Computed values

Calculations on N at the coincidence-site interface formed by Cu(111) and wurtzite-type AlN(0001) with Al termination (one solute atom per 0.72 nm², with AlN strained -2.2% and -2.2% to fit a 13:9 surface-cell match at 13.9° rotation) with RPBE (remark: not checked against measurements; an idealized interface, with no sites tried inside the AlN) yield a min E<sub>seg</sub> vs. interstitial solute in bulk Cu (E<sub>seg</sub> < 0: segregation favored) of -1.62 eV.